First-principles data

crystal & space group & case & theory & remark & result \\
\hline
ordered GeSe$_{0.75}$S$_{0.25}$ & #2 & interstitial Cr atom (Cr$_\text{i}$), an ordered alloy & r2SCAN+rVV10 with HSE06 band edges & a lower state may be missing & ZPL position for electron capture by a center of charge +2 0.95 eV \\
ordered In$_{0.125}$Al$_{0.875}$N & #8 & Ag on the Al site (AgAl), an ordered alloy, on the 2a site with 4 N neighbours at a mean 1.91 Å & r2SCAN with HSE06 band edges + a polaron self-interaction correction & - & ZPL position for electron capture by a center of charge -1 1.89 eV; structural relaxation energy after a defect of charge -1 captures an electron 0.61 eV; mean phonon energy ħω for electron capture at q = -1 74 meV; lower bound on the Huang–Rhys factor S for electron capture in charge state -1 8.2; classical electron capture barrier for charge state -1 0.68 eV; FWHM at 300 K of the luminescence from electron capture by a centre of charge -1 0.53 eV \\
α-Si3N4 & P31c & Cd on Si's site, on the 6c site with 4 N neighbours at a mean 1.73 Å & DD-RSH-CAM & - & ZPL position for electron capture by a center of charge -1 5.07 eV; structural relaxation energy after a defect of charge -1 captures an electron 0.88 eV; mean phonon energy ħω for electron capture at q = -1 95 meV; lower bound on the Huang–Rhys factor S for electron capture in charge state -1 9.3; classical electron capture barrier for charge state -1 5.02 eV; E$_{em}$ (radiative e⁻ capture, initial charge -1) 4.19 eV \\
B-Nb2O5 & C2/c & interstitial C & DD-RSH-CAM & a lower state may be missing; this method missed its lab check on levels & E$_{ZPL}$ (hole capture, initial charge +3) 3.90 eV; E$_{rel}$ (h⁺ capture at q = +3) 1.18 eV; average vibrational quantum for hole capture by a center of charge +3 90 meV; S (Huang–Rhys, lower bound) for h⁺ capture at q = +3 13.0; classical activation barrier to radiationless hole capture at a centre of charge +3 1.57 eV; PL band maximum ħω_max for radiative capture of a VBM hole in charge state +3 2.72 eV \\